First-principles data

Formula, Space group, System, experimental value, Method, Result
trigonal strontium magnesium niobate, P-3m1, uniaxial [11-20] strain of -0.5%, -, DFT (PBE), ⟨ε_⊥⟩ 0.125 %
CuPt-ordered InGaAs2, R3m, +3.6% biaxial strain in the (0001) plane, "Ga0.5In0.5As (alloy): band gap 0.8 eV (polycrystal, 100 K, direct, n = 5e16 to 2.5e18 cm-3, photoconductivity)", RPBE, theoretical band gap E_g 0.18 eV
Ga8Te3Se3S2, Pm, -, -, SevenNet-l3i5+D3(BJ) (machine-learned potential), ΔE_f -0.49 eV atom⁻¹
trigonal InYO3, P3m1, using the LaYO3 cell parameters, -, DFT (PBEsol), lowest zone-centre optic mode frequency (negative when imaginary) 60.06 1/cm